First-principles data

| Formula | Symmetry | Case | measured | Theory | Result |
|---|---|---|---|---|---|
| ordered AlTeCl0.5Br0.5 | Cm, no. 8 | - | - | HSE06+D3 | calculated smallest direct gap 3.142 eV; hole mass (harmonic mean over directions) 0.469 m_e |
| ordered CsMg0.5Cd0.5AgS2 | C222, no. 21 | - | - | DFT (PBEsol) | calculated smallest direct gap 2.272 eV |
| Cu3AuS2 | R32, no. 155 | ε_[0001] = +3%, uniaxial | - | GW (G0W0@r²SCAN) | calculated smallest direct gap 1.729 eV |
| CaK2Se2 | P-3m1, no. 164 | biaxial ε∥ = -0.8%, (10-10) plane | - | RS-DDH | calculated smallest direct gap 3.586 eV |
| SnC | P63/mmc, no. 194 | - | - | HSE06 hybrid DFT | calculated smallest direct gap 0.726 eV |
| C3H3BrN2O3 | P21/m, no. 11 | - | - | HSE06+D3 | calculated smallest direct gap 4.316 eV |
| Pb4GeS2Se3 | R-3m, no. 166 | biaxial ε∥ = -0.5%, (11-20) plane | - | HSE06 hybrid DFT | calculated smallest direct gap 0.654 eV; energy relative to the unstrained cell 0.457 meV/atom; mean in-plane stress, positive in tension -0.553 GPa |
| C4H5NO4Se | P-1, no. 2 | ε_[010] = +2.4%, uniaxial | - | rVV10 | calculated smallest direct gap 2.474 eV |
| rock-salt TlCl | - | biaxial ε∥ = -1%, (110) plane | unstrained TlCl (CsCl structure, Pm-3m): smallest direct gap = 3.41 eV (4.2 K, X6+ to X6-) | GAM | calculated smallest direct gap 2.604 eV |
| KLiZnS2 | I-4m2, no. 119 | in the RbLiZnS2 lattice | - | PBEsol0 | calculated smallest direct gap 4.262 eV |
| Mg2GeSe4 | Fd-3m, no. 227 | - | Mg2GeSe4 (orthorhombic, Pnma): band gap = 2.02 eV (single crystal) | HSE06 hybrid DFT | calculated smallest direct gap 0.185 eV |
| ZnSc4As4S | R3m, no. 160 | - | - | DFT (PBEsol) | calculated smallest direct gap 1.110 eV |
| C8H12S4 | P-1, no. 2 | at a pressure of 4.5 GPa | - | mBEEF | calculated smallest direct gap 1.748 eV |
| InGaAl8As4P6 | Pm | - | - | HSE06 hybrid DFT | calculated smallest direct gap 2.108 eV; median energy of the optical transitions 5.420 eV |
| Ge2Bi2Se5 | - | nanosheet | - | GW (G0W0@PBEsol) | calculated smallest direct gap 1.001 eV |
| Ga6P4SbAs | C222, no. 21 | - | - | B3LYP | calculated smallest direct gap 1.873 eV |
| rock-salt ZnO | Fm-3m, no. 225 | +1.5% [001] uniaxial strain, lateral dimensions fixed | unstrained ZnO (P63mc): band gap = 3.35 eV (300 K) | DFT (PBEsol) | calculated smallest direct gap 2.148 eV |
| COSe | R3m, no. 160 | - | - | DD-r²SCANH | calculated smallest direct gap 7.596 eV |
| InSbO4 | Cmmm | on the lattice of BiSbO4 | - | HSE12s | calculated smallest direct gap 1.402 eV |
| InGa6P7 | I-4m2, no. 119 | - | - | TM | calculated smallest direct gap 1.459 eV |
| Hf2ZrSn2Se10 | P-3m1, no. 164 | biaxial ε∥ = -1%, (0001) plane | - | r²SCAN+D3(BJ) | calculated smallest direct gap 1.251 eV |
| Al7Sb5As2 | R3m, no. 160 | - | - | r2SCAN meta-GGA | calculated smallest direct gap 0.853 eV |
| LaSnTe3 | P-31m, no. 162 | - | - | r²SCAN+rVV10 | calculated smallest direct gap 0.762 eV |
| Cd3Zn2STe4 | Cm | - | - | PBEsol+D3(BJ) | calculated smallest direct gap 0.587 eV |
| C4H10 | P21/c | -3.6% biaxial strain in the (001) plane, other dimensions held | - | SCAN0 | calculated smallest direct gap 9.646 eV |
| ordered RbZn1.5Cd2.5PAs2 | Fmm2, no. 42 | - | - | DFT (PBEsol) | calculated smallest direct gap 0.207 eV |
| CH4N2Se | P21212 | at 1 GPa | - | DD-r²SCANH | calculated smallest direct gap 5.380 eV |
| ordered AlAs0.5Sb0.5 | Aem2, no. 39 | - | - | HSE06 hybrid DFT | calculated smallest direct gap 1.685 eV |
| BaYLiSe3 | Cmcm | - | - | GW (G0W0@r²SCAN) | calculated smallest direct gap 2.971 eV |
| Rb4CdAs2 | R-3m, no. 166 | - | - | evGW@r²SCAN | calculated smallest direct gap 1.862 eV |
| MgSc2SiO6 | P-6m2, no. 187 | - | - | HSE06 hybrid DFT | calculated smallest direct gap 3.683 eV |
| Bi2Si3O9 | P63/m, no. 176 | at a pressure of 2 GPa | - | BLYP | calculated smallest direct gap 3.647 eV |